r2SCAN run on orthorhombic aluminium oxyfluoride (Cmcm), (011)-oriented surface finished: surface energy γ = 1.07 J/m2
r2SCAN run on orthorhombic YBiTe3 (Fddd), (103)-oriented surface finished: surface energy γ = 0.31 J/m2
r2SCAN run on rhombohedral Cs6CdTl6Pb6 (R-3), (02-21)-oriented surface finished: surface energy γ = 0.19 J/m2
r2SCAN+rVV10 run on InAlP2 (P-4m2), (112) surface finished: surface energy γ = 0.98 J/m2
r2SCAN+rVV10 run on orthorhombic potassium metaaluminate, (011)-oriented surface finished: surface energy γ = 1.34 J/m2
r2SCAN run on tetragonal ordered Cd0.5Zn0.5Br2 (I41cd), (100)-oriented surface finished: surface energy γ = 0.15 J/m2
r2SCAN run on tetragonal TiRu4Si3 (I41/amd), (112)-oriented surface finished: surface energy γ = 2.33 J/m2
r2SCAN run on YMnCo4 (P63mc), (20-21) surface finished: surface energy γ = 1.92 J/m2
r2SCAN run on TlCuTiS3 (Cmcm), (152) surface finished: surface energy γ = 0.36 J/m2
r2SCAN run on TiSi3C4 (P3m1), (11-22) surface (remark: may be polar) finished: surface energy γ = 2.66 J/m2
r2SCAN run on tetragonal scandium nickel borocarbide (P4/mmm), (100)-oriented surface, no spin (remark: perhaps lowered by a distortion) finished: surface energy γ = 0.72 J/m2
r2SCAN run on orthorhombic Rb4Pt3S5 (Fmmm), (012)-oriented surface finished: surface energy γ = 0.29 J/m2
r2SCAN run on rhombohedral Zr4Ni4GaGe2As (R3m), (0001)-oriented surface, no spin (remark: may be polar) finished: surface energy γ = 1.85 J/m2
r2SCAN+rVV10 run on monoclinic thionyl difluoride (Cm), (110)-oriented surface (remark: perhaps lowered by a distortion) finished: surface energy γ = 0.12 J/m2
r2SCAN+rVV10 run on TlSn2Br5 (I4/mcm), (101) surface finished: surface energy γ = 0.23 J/m2
PBEsol run on orthorhombic YbNiC2 (Amm2), (100)-oriented surface finished: surface energy γ = 1.82 J/m2